HISS+SOC gives the (0001) surface plane of Au₂Ga₂Sb (gold gallium antimonide) (No. 194) (d_slab = 6.4 Å) a density of states within about 0.2 eV of the Fermi energy of 0.308 states/eV per atom.
HISS+SOC gives Ba₄Sr₃Ca₂ intermetallic (No. 12) a density of states within about 0.2 eV of the Fermi energy of 1.242 states/eV per atom.
r²SCAN+SOC predicts that the (001) surface of LaIrIn2 (Cmcm) (16.3 Å film) has a density of states within about 0.2 eV of the Fermi energy of 0.543 states/eV per atom.
r²SCAN+SOC predicts that TiTa2NbMo4 (R-3m) has a density of states within about 0.2 eV of the Fermi energy of 0.964 states/eV per atom.
rMS-RPBEl predicts that the (100) surface plane of Ca₂Pd₂Ge (calcium palladium germanide) (No. 15) (d_slab = 9.4 Å) has a density of states within about 0.2 eV of the Fermi energy of 0.447 states/eV per atom.
r2SCAN predicts that the (100) surface of UVC2 (Pnma) (5.5 Å film) has a density of states within about 0.2 eV of the Fermi energy of 0.690 states/eV per atom and a spin polarization ratio near the Fermi energy of 45.75 %.
PBEsol gives Hf₄GaSnN₂ (hafnium gallium tin nitride) (No. 187) a density of states within about 0.2 eV of the Fermi energy of 0.386 states/eV per atom, a G_H of 95.65 GPa, a Young's modulus (Voigt–Reuss–Hill average) of 240.8 GPa, an elastic modulus C11 of 281.2 GPa, an elastic modulus C12 of 94.12 GPa and an elastic modulus C13 of 119.7 GPa.
r2SCAN gives the (110) surface of ZrMnRh2 (Fm-3m) (4.4 Å film) a density of states within about 0.2 eV of the Fermi energy of 0.512 states/eV per atom, a spin polarization ratio near the Fermi energy of -16.17 % and a largest local spin magnetic moment μ_spin of 4.103 μB.
r2SCAN gives the (101) surface plane of VCu₂ intermetallic (No. 139) (d_slab = 9.8 Å) a density of states within about 0.2 eV of the Fermi energy of 0.903 states/eV per atom.
r²SCAN+rVV10 gives Sc₃PdNi₂ intermetallic (No. 123) a density of states within about 0.2 eV of the Fermi energy of 0.576 states/eV per atom.
PBEsol gives the (112̄0) surface plane of Y₃C₂ (yttrium carbide) (No. 166) (d_slab = 7.2 Å) a density of states within about 0.2 eV of the Fermi energy of 0.408 states/eV per atom.
MS-B86bl predicts that a (10-10) film of Hf2Ni4ZnGa (about 10 Å thick, with Pt for the outermost Ni) (remark: doubtful) has a density of states within about 0.2 eV of the Fermi energy of 0.440 states/eV per atom.
r²SCAN+rVV10 gives Ba₂IrO₄ (barium iridium oxide) (No. 139) a density of states within about 0.2 eV of the Fermi energy of 0.517 states/eV per atom.
MS0 predicts that the (101̄0) surface plane of Mg₂Pd₃Sn intermetallic (No. 164) (d_slab = 11.7 Å) has a density of states within about 0.2 eV of the Fermi energy of 0.367 states/eV per atom.
HSE06 gives the (100) surface of Rh5Ge3 (Pbam) (5.4 Å film) a density of states within about 0.2 eV of the Fermi energy of 0.515 states/eV per atom.
r2SCAN predicts that a (001) slab of MoTi₂Ge₂Si₄ (with a thickness of about 13 Å, orientation given in the ordered crystal's own axes) has a density of states within about 0.2 eV of the Fermi energy of 0.618 states/eV per atom.